{"formula": "Li8PbO6", "sg": "R-3", "case": "interstitial Pb", "xc": "r2SCAN with HSE06 band edges", "(+4/+2) thermodynamic transition level above the valence band edge [eV]": 1.74, "(+4/+2) thermodynamic transition level below the conduction band edge [eV]": 2.35}
{"formula": "Lu4Zr3O12 (lutetium zirconium oxide)", "sg": "#1", "case": "Nb_Zr, site 1a at 0.39 0.69 0.86", "xc": "r2SCAN with HSE06 band edges", "(+1/0) thermodynamic transition level above the valence band edge [eV]": 4.17, "(+1/0) thermodynamic transition level below the conduction band edge [eV]": 1.78, "(0/-1) thermodynamic transition level above the valence band edge [eV]": 5.00, "(0/-1) thermodynamic transition level below the conduction band edge [eV]": 0.96, "(-1/-2) thermodynamic transition level above the valence band edge [eV]": 5.30, "(-1/-2) thermodynamic transition level below the conduction band edge [eV]": 0.66}
{"formula": "TeSe", "sg": "#1", "case": "O_Se, site 1a at 0.5 0.22 0.17", "xc": "HSE06", "(0/-2) thermodynamic transition level above the valence band edge [eV]": 0.75, "(0/-2) thermodynamic transition level below the conduction band edge [eV]": 0.27}
{"formula": "Sb2Se3", "sg": "#12", "case": "Fe_Sb, site 4i at 0.3 0 0.86", "xc": "HSE06", "(0/-1) thermodynamic transition level above the valence band edge [eV]": 0.01, "(0/-1) thermodynamic transition level below the conduction band edge [eV]": 0.82}
{"formula": "Cd4TeSe3", "sg": "P-43m", "case": "Cd vacancy", "xc": "r2SCAN+rVV10 with HSE06 band edges", "remark": "further charges may be stable", "(+2/0) thermodynamic transition level above the valence band edge [eV]": 0.29, "(+2/0) thermodynamic transition level below the conduction band edge [eV]": 1.11, "(-1/-2) thermodynamic transition level above the valence band edge [eV]": 0.72, "(-1/-2) thermodynamic transition level below the conduction band edge [eV]": 0.68}
{"formula": "ScGeSbO6", "sg": "#102", "case": "V_O, site 4c at 0.21 0.21 0.83", "xc": "DD-RSH-CAM", "remark": "further charges may be stable", "(+2/0) thermodynamic transition level above the valence band edge [eV]": 3.06, "(+2/0) thermodynamic transition level below the conduction band edge [eV]": 2.04}
{"formula": "2H-WS2", "sg": "#194", "case": "Zr_W", "xc": "HSE06", "remark": "this method failed its lab check on such levels", "(0/-1) thermodynamic transition level above the valence band edge [eV]": 0.23}
{"formula": "Sr2GeO4", "sg": "#70", "case": "V_Ge", "xc": "HSE06", "(+3/+2) thermodynamic transition level above the valence band edge [eV]": 0.07, "(+2/+1) thermodynamic transition level above the valence band edge [eV]": 1.50}
{"formula": "Sr3BN3", "sg": "#123", "case": "S_N, site 1c at 0.5 0.5 0", "xc": "r2SCAN with HSE06 band edges", "remark": "further charges may be stable", "(+1/0) thermodynamic transition level above the valence band edge [eV]": 1.31}
{"formula": "CaV2O6 (calcium vanadium oxide)", "sg": "#12", "case": "Mo_V", "xc": "r2SCAN with HSE06 band edges", "remark": "further charges may be stable", "(+1/0) thermodynamic transition level above the valence band edge [eV]": 3.39, "(+1/0) thermodynamic transition level below the conduction band edge [eV]": 1.12}
{"formula": "K2LiAlH6 (potassium lithium aluminum hydride)", "sg": "#166", "case": "Al_i", "xc": "HSE06", "(+3/+1) thermodynamic transition level above the valence band edge [eV]": 2.26, "(+3/+1) thermodynamic transition level below the conduction band edge [eV]": 1.43, "(+1/0) thermodynamic transition level below the conduction band edge [eV]": 0.55}
{"formula": "RbTi2Br9 (rubidium titanium bromide)", "sg": "#13", "case": "Tb_Rb", "xc": "r2SCAN+rVV10 with HSE06 band edges", "remark": "further charges may be stable; 4f levels left out", "(+1/0) thermodynamic transition level above the valence band edge [eV]": 1.77, "(+1/0) thermodynamic transition level below the conduction band edge [eV]": 0.92}
{"formula": "InNbO4", "sg": "P2/c", "case": "In on Nb's site", "xc": "r2SCAN with HSE06 band edges", "(+4/+3) thermodynamic transition level above the valence band edge [eV]": 0.29, "(+3/+2) thermodynamic transition level above the valence band edge [eV]": 0.59}
{"formula": "LiAlGe (lithium aluminum germanide)", "sg": "#216", "case": "V_Ge", "xc": "DD-RSH-CAM", "remark": "further charges may be stable", "(+1/0) thermodynamic transition level above the valence band edge [eV]": 0.08, "(+1/0) thermodynamic transition level below the conduction band edge [eV]": 0.28}
{"formula": "β-AgVO3", "sg": "Cm", "case": "Mo on V's site, site 2a at 0.42 0 0.64", "xc": "r2SCAN with HSE06 band edges", "(+1/0) thermodynamic transition level above the valence band edge [eV]": 2.28, "(+1/0) thermodynamic transition level below the conduction band edge [eV]": 0.57}
{"formula": "o-HfO2", "sg": "#29", "case": "Co_Hf", "xc": "r2SCAN with HSE06 band edges", "(0/-1) thermodynamic transition level above the valence band edge [eV]": 1.51, "(0/-1) thermodynamic transition level below the conduction band edge [eV]": 4.57, "(-1/-2) thermodynamic transition level above the valence band edge [eV]": 2.39, "(-1/-2) thermodynamic transition level below the conduction band edge [eV]": 3.70, "(-2/-3) thermodynamic transition level above the valence band edge [eV]": 5.12, "(-2/-3) thermodynamic transition level below the conduction band edge [eV]": 0.96}
{"formula": "CuIn3P2Te2", "sg": "#115", "case": "H_i", "xc": "HSE06", "(+1/-1) thermodynamic transition level above the valence band edge [eV]": 0.51, "(+1/-1) thermodynamic transition level below the conduction band edge [eV]": 0.29}
{"formula": "anatase (TiO2)", "case": "F_O", "xc": "r2SCAN with HSE06 band edges", "remark": "further charges may be stable", "(+1/0) thermodynamic transition level above the valence band edge [eV]": 3.63}
{"formula": "cubic BaZrO3", "sg": "Pm-3m", "case": "Nb on Zr's site", "xc": "r2SCAN with HSE06 band edges", "remark": "further charges may be stable", "(+1/0) thermodynamic transition level above the valence band edge [eV]": 3.83, "(+1/0) thermodynamic transition level below the conduction band edge [eV]": 0.85}
{"formula": "MnP4 (manganese phosphide)", "sg": "#9", "case": "Se_P, site 4a at 0.2 0.25 0.44", "xc": "r2SCAN with HSE06 band edges", "remark": "further charges may be stable", "(0/-1) thermodynamic transition level above the valence band edge [eV]": 1.33, "(0/-1) thermodynamic transition level below the conduction band edge [eV]": 0.39}
{"formula": "rutile SnO2", "case": "Sn_i", "xc": "r2SCAN with HSE06 band edges", "remark": "further charges may be stable", "(+3/+1) thermodynamic transition level above the valence band edge [eV]": 2.75, "(+3/+1) thermodynamic transition level below the conduction band edge [eV]": 0.10}
{"formula": "chalcopyrite CuAlTe2", "case": "vanadium at the Cu position", "xc": "DD-RSH-CAM", "(+1/0) thermodynamic transition level above the valence band edge [eV]": 1.79}
{"formula": "rhombohedral LaAlO3", "sg": "R-3c", "case": "N on O's site next to Sr on La's site", "xc": "HSE06", "(+3/+2) thermodynamic transition level above the valence band edge [eV]": 0.68, "(+3/+2) thermodynamic transition level below the conduction band edge [eV]": 4.78, "(-1/-2) thermodynamic transition level above the valence band edge [eV]": 2.18, "(-1/-2) thermodynamic transition level below the conduction band edge [eV]": 3.29}
{"formula": "Cd5Se4S", "sg": "#156", "case": "V_S, site 1b at 1/3 2/3 0.02", "xc": "HSE06", "remark": "further charges may be stable", "(+2/0) thermodynamic transition level above the valence band edge [eV]": 0.82, "(+2/0) thermodynamic transition level below the conduction band edge [eV]": 0.75}